DFT results

## α-cristobalite SiO₂(101) with 4.9 Q³ silanols/nm², C atom (in a molecule with no bond to the surface; bonded to 3 H and N; one of 4 alike) of intact adsorbed SiH2(NMe2)2, coverage 0.61 per nm²
HSE06 ΔSCF on r²SCAN+rVV10 geometries results
remark: not checked against measurements
core-level C 1s binding-energy shift (relative to C bonded to 3 H and N in gaseous SiH2(NMe2)2): 0.40 eV